| Formula | Space group | System | Theory | Remark | Result |
|---|---|---|---|---|---|
| InAlO3 | R3c | (11-20) surface, 10.3 Å film | HSE | - | valence band maximum below the vacuum level 7.7 eV |
| SnSSe | Pm | atomically thin sheet, 1 layer | LDA | - | EA 5.6 eV |
| GaIn2NAs2(100) slab | Imm2 | 3.9 Å film | GGA-PBE | - | computed smallest direct gap 1.632 eV |
| AlMoB MAB phase(001) slab | - | 10.8 Å film | r2SCAN+rVV10 | doubtful: it includes the strain energy of another functional's geometry | surface energy per unit area 3.2 J m⁻² |
| Rh3LaB2 | P6/mmm | neutral vacant La site (Va_La), 36-atom cell | r²SCAN | - | density of electronic states g(E) within roughly 0.4 eV on either side of the Fermi level 0.398 states/eV per atom |
| Cd8Zn3HgS2Se10 | P1 | - | r²SCAN | - | volumetric mass density 5.571 g/cm³; ⟨dNN⟩ 2.529 Å; lattice constant a 8.113 Å; unit cell dimension b 8.435 Å; unit cell dimension c 10.91 Å; average distance d_avg from Hg to the 4 nearest atoms 2.670 Å |
| bcc Au | - | substitutional Cu impurity (Cu_Au), 1 in 32 | GGA-PBEsol | - | energy of substitution 0.0 eV |
| WP | - | (100) film, about 9 Å thick | GGA-PBE | - | lattice constant a 3.269 Å; unit cell dimension b 6.251 Å; ⟨dNN⟩ 2.451 Å; thickness excluding van der Waals radii 7.495 Å |